DFT results

Tl3AsS3 [R3m, #160] (+4.5% shear strain between [0001] and [11-20]) was studied in GGA-PBE, where its harmonic average of the effective mass of holes over crystal directions equals 0.377 m0.
BaTiF6 [P2/m] was studied in GGA-PBE (remark: doubtful), where its harmonic average of the effective mass of holes over crystal directions equals 0.865 m0.